Q: What does PBE give for Ag2LiScCl6 in Fm-3m (at 1.5 GPa)?
A: The reciprocal of the direction-averaged inverse hole effective mass is 1.384 m_e.

Q: What does PBE give for Ag3NbS4 in P-43m?
A: The reciprocal of the direction-averaged inverse hole effective mass is 0.782 m_e, the GH is 12.24 GPa, the Hill-averaged Young's modulus is 31.30 GPa, the c11 is 52.29 GPa and the c12 is 9.29 GPa.

Task: estimate the LDA result for SnHf2SiO8 in P2 (remark: doubtful).
Answer: reciprocal of the direction-averaged inverse hole effective mass 1.960 m_e

Q: What does r²SCAN+D3(BJ) give for ordered In0.625Ga0.375Te in P3m1?
A: The reciprocal of the direction-averaged inverse hole effective mass is 0.184 m_e.

Q: What does GLLB-SC give for NaScHf2O6 in I-42m (at 8 GPa)?
A: The reciprocal of the direction-averaged inverse hole effective mass is 1.234 m_e.

Task: estimate the PBE result for Ti2Pt2SiGe in P-4m2 (ε_biax = +1.6% in the (001) plane, all other strains zero).
Answer: reciprocal of the direction-averaged inverse hole effective mass 0.682 m_e, strain energy per atom 8.905 meV atom⁻¹ and ⟨σ∥⟩ (tension positive) 5.092 GPa

Task: estimate the GFN1-xTB (tight binding) result for ordered Ge0.5Si2.5N4 in Pm (under biaxial strain of -1.5% in the (001) plane).
Answer: reciprocal of the direction-averaged inverse hole effective mass 1.893 m_e, strain energy per atom 5.307 meV atom⁻¹ and ⟨σ∥⟩ (tension positive) -4.957 GPa

Q: What does LDA give for an atomically thin sheet of Sb2SeTe2?
A: The reciprocal of the direction-averaged inverse hole effective mass is 0.231 m_e.

Task: estimate the RPBE result for Ag2TaNbO6 in R3 (remark: doubtful).
Answer: reciprocal of the direction-averaged inverse hole effective mass 2.057 m_e

Q: What does PBEsol give for GaAlO3 in Cm (remark: doubtful)?
A: The reciprocal of the direction-averaged inverse hole effective mass is 3.760 m_e.

Q: What does PBE+D3(BJ) give for magnesium titanium trioxide in P4mm (remark: doubtful)?
A: The reciprocal of the direction-averaged inverse hole effective mass is 1.408 m_e.

Task: estimate the LDA result for Na4SnS4 in P-421c (+2% uniaxial strain along [110], other dimensions held).
Answer: reciprocal of the direction-averaged inverse hole effective mass 0.933 m_e, strain energy per atom 1.222 meV atom⁻¹ and applied uniaxial stress (σ > 0 for tension) 0.916 GPa

Task: estimate the TPSS result for ordered Sn0.4Si0.6C in R3m.
Answer: reciprocal of the direction-averaged inverse hole effective mass 0.514 m_e

Task: estimate the PBE result for ordered Sn0.75Ge0.25O2 in C2/m (under biaxial strain of +3% in the (001) plane).
Answer: reciprocal of the direction-averaged inverse hole effective mass 2.394 m_e

Task: estimate the vdW-DF-cx result for MgHgS2 in R3m.
Answer: reciprocal of the direction-averaged inverse hole effective mass 0.275 m_e, GH 13.20 GPa, Hill-averaged Young's modulus 36.76 GPa, c11 82.36 GPa and c12 50.98 GPa

Task: estimate the revTPSS result for Ag3VO4 in C2/c (+3% biaxial strain in the (001) plane).
Answer: reciprocal of the direction-averaged inverse hole effective mass 1.173 m_e, strain energy per atom 3.585 meV atom⁻¹ and ⟨σ∥⟩ (tension positive) 1.530 GPa